Formula  Case  Method  Remark  Nuclear quadrupole coupling constant C_Q of ¹⁷O [MHz]  EFG asymmetry parameter η
InGaZnO4 in the amorphous phase  O atom (bonded to 3 In; 3.59 Å from the defect) at an O vacancy holding one H (charge -1; as H on metal; the missing O was bonded to 2 Ga and 1 Zn; nearest metals Ga at 1.9 Å, Zn at 2.1 Å, Ga at 2.7 Å, Ga at 3.1 Å and Zn at 3.4 Å)  r2SCAN meta-GGA  such values missed their lab check; a learned potential made the glass; it may ionize in a larger cell; metals trap two of the electrons, and in HSE06 such forms are almost never as stable as charge +1  4.69  0.50